First-principles data

| formula | space group | system | method | remark | result | experimental value |
|---|---|---|---|---|---|---|
| In2Al4P3Sb3 | P3m1, trigonal | -3% biaxial strain parallel to (0001) | PBEsol | - | volume 25.1 Å³ per atom | - |
| CrCu2Pd | Fm-3m, cubic | - | PBEsol+DMFT | not the ground state | calculated band gap 0.00 eV | - |
| ZrMoSi4C6 | Pmm2, orthorhombic | - | MACE-MPA-0 (machine-learned potential) | without LO-TO splitting | highest zone-center phonon frequency 788 cm⁻¹ | - |
| K2UF6 | P-62m, hexagonal | - | TPSSh | - | net magnetic moment 0.22 μB per atom | - |
| GaAl4BP6 | Cm, monoclinic | +3% strain applied along the [010] axis | GFN1-xTB (tight binding) | - | energy relative to the unstrained cell 5.711 meV/atom; uniaxial stress, positive in tension 2.994 GPa | - |
| OF2 | Pnma | - | DD-r²SCANH | - | calculated smallest direct gap 10.21 eV | - |
| NbWCo10 | P312 | at 4.5 GPa | PBEsol | - | volume 10.9 Å³ per atom | - |
| HgSnSeTe | P63mc | - | N12-SX | - | onset of strong absorption (10 per μm) 1.743 eV; reflectance at 589 nm 36.43 %; refractive index at 589 nm 3.713; extinction coefficient at 589 nm 1.072; refractive index at 193 nm 1.403; extinction coefficient at 193 nm 2.155 | - |
| Ru4CuAl5 | P4/mmm | +3% uniaxial strain along [100], other dimensions held | PET-OMAD-S (machine-learned potential) | - | energy relative to the unstrained cell 9.534 meV/atom; uniaxial stress, positive in tension 7.555 GPa | - |
| SnIrF6 | R-3 | - | r2SCAN | - | formation energy -1.93 eV per atom | - |
| AlTaO4 | Cmc21 | - | r2SCAN | - | formation energy -2.99 eV per atom | - |
| TiMn2Te6 | C2/m, monoclinic | shear strain of +3% between the [010] and [001] directions | rev-vdW-DF2 | - | mean distance to the nearest neighbour 2.658 Å; shortest distance from Te to its first shell of neighbours 2.645 Å; longest distance from Te to its first shell of neighbours 2.772 Å | - |
| Sn9Si7 | P3m1, trigonal | P = 4 GPa | HSEsol | - | density of states within about 0.4 eV of the Fermi level 0.108 states/eV per atom | - |
| 1T-HfS2 | - | - | r2SCAN | - | calculated band gap 1.35 eV | band gap 1.9 eV |
| KTlInF7 | Immm, orthorhombic | Imm2 configuration, 100% heteroatomic pairs | SevenNet-l3i5 (machine-learned potential) | - | volume 16.6 Å³ per atom | - |
| C4H4I2ZnN2 | Imma, orthorhombic | P = 1.5 GPa | PET-OMat-S+D3(BJ) (machine-learned potential) | - | volume 13.4 Å³ per atom | - |